Calculated properties

transition-state theory on r²SCAN+rVV10 run on a-Si3N4 with an areal density of 4.3 per nm² for NH2 and 4.3 per nm² for NH, MoCl5 adsorbed on a full inhibitor layer of acetylacetone (enol) (bound by Hacac + NH2* → C5H7O2* + NH3; 3.4 per nm²), 1.16 nm² cell, gas at 10 Pa (remark: not checked against measurements; one patch of a glass that a learned potential made; the slab has a lower form; with estimated vibrations) finished: log10 θeq of the intact molecule at 400 °C, neglecting reactions = -4.1
transition-state theory on r²SCAN+rVV10 run on bare copper(111), bis(ethylcyclopentadienyl)ruthenium adsorbed on a full inhibitor layer of 1-octanethiol (bound by OctSH → C8H17S* + ½ H2; 6.1 per nm²), less one molecule per cell,, 1.48 nm² cell, gas at 10 Pa (remark: not checked against measurements; with estimated vibrations) finished: log10 θeq of the intact molecule at 250 °C, neglecting reactions = -9.0
transition-state theory on optB88-vdW//r²SCAN+rVV10 run on non-crystalline SiO2 with 4.1 surface OH groups per square nanometer, H2 adsorbed on a full inhibitor layer of acetic acid (bound by AcOH + OH* → C2H3O2* + H2O; 3.4 per nm²), 1.45 nm² cell, gas at 10 Pa (remark: r2SCAN+rVV10 missed its lab check on layers' densities and losses; one patch of a glass that a learned potential made; the slab has a lower form) finished: log10 θeq of the intact molecule at 250 °C, neglecting reactions = -7.0
transition-state theory on rev-vdW-DF2//r²SCAN+rVV10 run on bare molybdenum(110), MoCl5 adsorbed on a full inhibitor layer of tris(dimethylamino)(methyl)silane (bound by SiMe(NMe2)3 → SiC5H15N2* + C2H6N*; 1.3 per nm²), 1.54 nm² cell, gas at 10 Pa (remark: not checked against measurements; the adsorbed precursor is ionized, so this holds only at about one per cell; with estimated vibrations) finished: log10 θeq of the intact molecule at 400 °C, neglecting reactions = -0.3
transition-state theory on r²SCAN+rVV10 run on bare TiN(100), WCl5 adsorbed on a full inhibitor layer of aniline (bound by aniline → C6H6N* + ½ H2; 4.5 per nm²), less one molecule per cell,, 1.78 nm² cell, gas at 10 Pa (remark: not checked against measurements; the adsorbed precursor is ionized, so this holds only at about one per cell; with estimated vibrations) finished: log10 θeq of the intact molecule at 400 °C, neglecting reactions = -5.9
transition-state theory on optB88-vdW//r²SCAN+rVV10 run on bare ruthenium(0001), MoCl5 adsorbed on a full inhibitor layer of butylphosphonic acid (bound by BuPO3H2 → PC4H10O3* + ½ H2; 5.7 per nm²), less one molecule per cell,, 1.57 nm² cell, gas at 10 Pa (remark: not checked against measurements; each molecule is taken to wait as the bound ion; the adsorbed precursor is ionized, so this holds only at about one per cell; the reference layer relaxed to a lower form; with estimated vibrations) finished: log10 θeq of the intact molecule at 400 °C, neglecting reactions = -0.1
transition-state theory on optB88-vdW//r²SCAN+rVV10 run on bare tungsten(110), bis(cyclopentadienyl)dimethylhafnium adsorbed on a full inhibitor layer of pyridine (bound by pyridine → C5H4N* + ½ H2; 4.7 per nm²), less one molecule per cell,, 1.48 nm² cell, gas at 10 Pa (remark: not checked against measurements; with estimated vibrations) finished: log10 θeq of the intact molecule at 250 °C, neglecting reactions = -4.1
transition-state theory on optB88-vdW//r²SCAN+rVV10 run on non-crystalline Al2O3 with 7.2 surface OH groups per square nanometer, bis(cyclopentadienyl)dihydridomolybdenum adsorbed on a full inhibitor layer of (dimethylamino)trimethylsilane (bound by SiMe3(NMe2) + H* → SiC3H9* + C2H7N; 2.7 per nm²), 1.11 nm² cell, gas at 10 Pa (remark: not checked against measurements; one patch of a glass that a learned potential made; the slab has a lower form; with estimated vibrations) finished: log10 θeq of the intact molecule at 250 °C, neglecting reactions = -5.7